Simulation summary

[rev-vdW-DF2] AlClI3 adsorbed on Al-terminated Ni2Al3(10-11) (remark: an adsorbate has partly split; some starts fell apart, so it may be short-lived): shortest aluminum-aluminum bond from adsorbate to surface = 2.49 Å, nearest-neighbour Cl_ads–Al_surf distance = 2.45 Å, nearest-neighbour I_ads–Al_surf distance = 2.67 Å, Al–Cl bond distance in the adsorbate = 2.36 Å, maximum Al-I bond length within the adsorbate = 3.19 Å